CsPbICl2 (P4/mmm) by PET-OMAD-S (machine-learned potential) (remark: doubtful: the cell and its end members may not have kept one structure) → energy of mixing from CsPbCl3 and CsPbI3 in the Pm-3m structure 11.42 meV/atom